DFT results

Within r2SCAN, TaO(AsO4) (Cmc21) is found to have a shear modulus G of 45 GPa and a Young's modulus of 109 GPa.

Pd12Ag6Tl (R-3) was studied in r2SCAN, where its shear modulus G equals 46 GPa and its Young's modulus equals 124 GPa.